Simulation summary

DFT-r2SCAN run on YSc₅C₄ (C2/m) finished: E_f = -0.60 eV atom⁻¹
AM05 run on Mg₃Y₃Zn₂Al (P-62m) (remark: doubtful: it relaxed to a cell whose proportions differ from the given one's by over 8%) finished: E_f = -0.24 eV atom⁻¹
DFT-PBEsol run on SrLaAl2Si2 (P-3m1) finished: E_f = -0.53 eV atom⁻¹
r2SCAN+SOC run on CuAg₄In₃ (P-6m2) finished: E_f = 0.11 eV atom⁻¹
RPA@PBEsol run on MoFeCoPb (F-43m) (remark: doubtful: it includes the strain energy of another functional's geometry) finished: E_f = 0.46 eV atom⁻¹
WC run on InAl₂NP₂ (I-4m2) (remark: doubtful: it includes the strain energy of another functional's geometry) finished: E_f = -0.52 eV atom⁻¹
PET-OMat-S (machine-learned potential) run on CaAgGeSi₂ (I4mm) finished: E_f = -0.12 eV atom⁻¹
r2SCAN+D3(BJ) run on SrCaMg₄Al₂Sn₂ (Amm2) (remark: doubtful: it includes the strain energy of another functional's geometry) finished: E_f = -0.34 eV atom⁻¹
RPA@r2SCAN run on LiClF₂ (C2/m) (remark: doubtful: it includes the strain energy of another functional's geometry) finished: E_f = -1.67 eV atom⁻¹
PET-OMAD-S (machine-learned potential) run on ZrV2B6 (P6/mmm) finished: E_f = -0.82 eV atom⁻¹
r2SCAN+D4 run on Ag₃AuTe₂ (R32) finished: E_f = 0.00 eV atom⁻¹
DFT-r2SCAN run on HfZrPb (P4/nmm) finished: E_f = -0.23 eV atom⁻¹